First-principles data

We ran PET-OMAD-S (machine-learned potential) on zirconium tungsten nitride (ZrW5N6) [No. 164] and found that its ΔHf is -0.28 eV atom⁻¹. When BaMgPdCd intermetallic [No. 160] is calculated with RPA@r²SCAN, the ΔHf is -0.43 eV atom⁻¹. We ran DFT-HSE06 on barium silver phosphide (BaAg2P2) [No. 139] (remark: doubtful: it includes the strain energy of another functional's geometry) and found that its ΔHf is -0.51 eV atom⁻¹. When AgSb3O6 [No. 10] is calculated with MACE-MPA-0 (machine-learned potential), the ΔHf is -1.13 eV atom⁻¹. When Cd5MgS4Te2 [No. 156] is calculated with DFT (LDA) (remark: doubtful: it includes the strain energy of another functional's geometry), the ΔHf is -0.66 eV atom⁻¹. We ran DFT-PBEsol on cobalt platinum bromide (CoPtBr6) [No. 148] and found that its ΔHf is -0.38 eV atom⁻¹. When Ti2HfCN2 [No. 139] is calculated with optB88-vdW, the ΔHf is -1.70 eV atom⁻¹. We ran r²SCAN+D3(BJ)-ATM on CsRbAu2Te2Se4 [C2] and found that its ΔHf is -0.55 eV atom⁻¹.